HSE gives O$_6$Sc$_3$Y (#31) a mixing energy relative to Sc$_2$O$_3$ and Y$_2$O$_3$ in the Pnma structure of 56.36 meV atom⁻¹.